First-principles data

Calculations on a Hf atom (bonded to 6 O at 1.99 to 2.31 Å; 5.5 Å from the defect's centre; 1.4 Å into the orthorhombic Hf0.5Zr0.5O2 from the interface) at an O vacancy with added 2 H (charge +4; 0.4 Å into the amorphous SiO2 from the interface) in a stack of orthorhombic Hf₀.₅Zr₀.₅O₂(100) film on an amorphous SiO₂ substrate with PBEsol ΔSCF on HSE06 geometries (remark: atoms' shifts narrowly missed their lab check; one small model of the interface; the alloy is an ordered stand-in; the passivant doesn't stay bonded at the defect; the frozen core made Hf's shifts 21% too large in test molecules) yield a Hf 4f binding energy shift with respect to the same atom without the defect of 0.85 eV, an initial-state contribution to the Hf 4f core-level shift relative to the same atom without the defect of 0.90 eV and a screening part of the defect-induced Hf 4f core-level shift (same atom, with vs. without the defect) of -0.05 eV.
Calculations on a Hf atom (bonded to 6 O at 2.04 to 2.24 Å; 3.4 Å from the defect's centre; at the interface) at an O vacancy with added N (charge +3; spin moment 2 μB; 0.1 Å into the amorphous HfO2 from the interface) in a stack of amorphous HfO2 on amorphous InGa3Zn2O8 with PBEsol ΔSCF on HSE06 geometries (remark: atoms' shifts narrowly missed their lab check; one small model of the interface; the mean of any spin-split line; includes a wider rearrangement of the stack; atoms move off their sites; the frozen core made Hf's shifts 21% too large in test molecules) yield a Hf 4f binding energy shift relative to the average inside the defect-free amorphous HfO₂ of 0.25 eV.
Calculations on a Hf atom (bonded to 6 O at 2.05 to 2.26 Å; 2.6 Å from the defect's centre; 3.4 Å into the amorphous HfO2 from the interface) at an O vacancy (charge 0; 5.1 Å into the amorphous HfO2 from the interface) in a stack of a-HfO₂/a-Al₂O₃ stack with r²SCAN ΔSCF on HSE06 geometries (remark: atoms' shifts narrowly missed their lab check; one small model of the interface; the frozen core made Hf's shifts 21% too large in test molecules) yield a Hf 4f binding energy shift relative to the average inside the defect-free amorphous HfO₂ of -0.41 eV.
Calculations on the lanthanum–lithium complex (La_Hf–Liᵢ) in monoclinic HfO₂ (P2₁/c) (charge 0, atom: Hf with 7 O at 2.00 to 2.40 Å and 1 Li at 2.50 Å, 2.5 Å from the defect) with HSE06 ΔSCF on r²SCAN geometries (remark: such values missed their lab check, which had only other elements; the frozen core may make Hf's shifts 10 to 20% too large) yield a Hf 4f BE shift vs. pristine crystal of -0.10 eV.
With PBEsol ΔSCF on r²SCAN geometries, we obtain for the hafnium–vacancy complex (HfLa–VLa) in hexagonal La₂O₃ (charge 0, on the O site with 4 La at 2.37 to 2.45 Å, atom: Hf with 6 O at 2.04 to 2.23 Å, part of the defect) (remark: such values missed their lab check, which had only other elements; the frozen core may make Hf's shifts 10 to 20% too large) a Hf 4f core-level shift with respect to Hf_La in the +1 charge state of -0.14 eV.
Calculations on a Hf atom (bonded to 5 O at 2.01 to 2.13 Å; 2.3 Å from the defect's centre; 1.0 Å into the amorphous HfO2 from the interface) at an O vacancy (charge 0; 0.4 Å into the amorphous HfO2 from the interface) in a stack of a-HfO₂/a-In₃GaZn₂O₈ stack with r²SCAN ΔSCF on HSE06 geometries (remark: atoms' shifts narrowly missed their lab check; one small model of the interface; the frozen core made Hf's shifts 21% too large in test molecules) yield a Hf 4f binding energy shift with respect to the same atom without the defect of -0.16 eV.
With HSE06 ΔSCF on r²SCAN geometries, we obtain for the fluorine–hafnium complex (FO–HfAl) in alpha-Al₂O₃ (R3̄c) (charge -2, atom: Hf with 5 O at 2.08 to 2.46 Å, 1 F at 2.18 Å and 1 Al at 2.60 Å, part of the defect) (remark: such values missed their lab check, which had only other elements; the frozen core may make Hf's shifts 10 to 20% too large) a Hf 4f core-level shift with respect to Hf_Al in the +1 charge state of -4.24 eV.
Calculations on a Hf atom (bonded to 6 O at 1.98 to 2.28 Å; 3.4 Å from the defect's centre; 3.6 Å into the amorphous HfO2 from the SiO2/HfO2 interface nearest the channel's lower face) at an O vacancy (charge +2; 4.8 Å into the amorphous HfO2 from the SiO2/HfO2 interface nearest the channel's upper face) in a stack of HfO2/SiO2 on Si(110) with HSE06 ΔSCF (remark: atoms' shifts narrowly missed their lab check; one small model of the interface; includes a wider rearrangement of the stack; a final state kept from drawing electrons into an empty level; the frozen core made Hf's shifts 21% too large in test molecules) yield a Hf 4f binding energy shift relative to the average inside the defect-free amorphous HfO₂ of 0.91 eV.
With HSE06 ΔSCF on HSE06+D3(BJ) geometries, we obtain for a Hf atom (bonded to 6 O at 2.07 to 2.21 Å; 2.1 Å from the defect's centre; 5.3 Å into the amorphous HfO2 from the interface) at an O vacancy (charge 0; 5.1 Å into the amorphous HfO2 from the interface) in a stack of amorphous HfO2 on monolayer MoS2 (remark: atoms' shifts narrowly missed their lab check; one small model of the interface; the frozen core made Hf's shifts 21% too large in test molecules) a Hf 4f binding energy shift relative to the average inside the defect-free amorphous HfO₂ of -0.83 eV.
Calculations on Hf on Y's site next to interstitial O in cubic Y2O3 (Ia-3) (charge +1, on the Y site with 6 O at 2.25 to 2.33 Å, atom: Hf with 7 O at 2.10 to 2.19 Å, part of the defect) with HSE06 ΔSCF on r²SCAN geometries (remark: such values missed their lab check, which had only other elements; the frozen core may make Hf's shifts 10 to 20% too large) yield a Hf 4f core-level shift with respect to Hf_Y in the +1 charge state of -0.10 eV.
With PBEsol ΔSCF on r²SCAN geometries, we obtain for the hafnium–niobium complex (HfZr–NbZr) in monoclinic ZrO₂ (charge +1, atom: Hf with 7 O at 2.05 to 2.24 Å, part of the defect) (remark: such values missed their lab check, which had only other elements; the frozen core may make Hf's shifts 10 to 20% too large) a Hf 4f core-level shift with respect to Hf_Zr in the 0 charge state of 0.13 eV.
Calculations on P on Si's site next to a vacancy of O in HfSiO4 (I41/amd) (charge -3, atom: Hf with 7 O at 2.15 to 2.44 Å and 1 P at 2.42 Å, 2.4 Å from the defect) with PBEsol ΔSCF on r²SCAN geometries (remark: such values missed their lab check, which had only other elements; the frozen core may make Hf's shifts 10 to 20% too large; less sure, as charge may have moved towards the hole) yield a Hf 4f BE shift vs. pristine crystal of -2.16 eV.